Calculated properties

Crystal & System & Method & Remark & Result \\
\hline
an adlayer of acac on Al/Sc-terminated Al3Sc(111) & 2.03 nm² cell, acac: acetylacetonate & optB88-vdW//rev-vdW-DF2 & not checked against measurements; the surface itself rearranges; at best metastable in rev-vdW-DF2; may be far too high, as forms that rebuild the surface were set aside & mean energy of formation per adspecies at a surface density of 4.4 nm⁻², relative to CH$_{4}$(g), H$_{2}$O(g) and H$_{2}$(g) 3.86 eV \\
an adlayer of atomic F on Ni/Si-terminated NiSi(010) (axes b < a < c) & 1.16 nm² cell & rev-vdW-DF2 & not checked against measurements & average formation energy per adsorbate at a coverage of 0.9 nm⁻², relative to gas-phase F$_{2}$ -4.29 eV; average formation energy per adsorbate at a coverage of 3.5 nm⁻², relative to gas-phase F$_{2}$ -4.28 eV; average formation energy per adsorbate at a coverage of 6.9 nm⁻², relative to gas-phase F$_{2}$ -4.25 eV \\
RuAl(110) slab with Al/Ru termination and an adsorbed layer of Al atoms & A = 1.01 nm² & optB88-vdW//rev-vdW-DF2 & not checked against measurements & average formation energy per adsorbate at a coverage of 1.0 nm⁻², relative to bulk Al -0.93 eV; average formation energy per adsorbate at a coverage of 3.9 nm⁻², relative to bulk Al -0.97 eV; average formation energy per adsorbate at a coverage of 5.9 nm⁻², relative to bulk Al -0.96 eV; average formation energy per adsorbate at a coverage of 7.9 nm⁻², relative to bulk Al -0.98 eV; average formation energy per adsorbate at a coverage of 8.9 nm⁻², relative to bulk Al -0.91 eV; average formation energy per adsorbate at a coverage of 9.9 nm⁻², relative to bulk Al -0.86 eV \\
an adlayer of atomic F on Al-terminated Al3Ti(110) & 1.4 nm² cell & RPBE//rev-vdW-DF2 & not checked against measurements; lies above a mixture of thinner and denser layers in rev-vdW-DF2 & average formation energy per adsorbate at a coverage of 2.1 nm⁻², relative to gas-phase F$_{2}$ -3.99 eV; average formation energy per adsorbate at a coverage of 4.3 nm⁻², relative to gas-phase F$_{2}$ -4.00 eV \\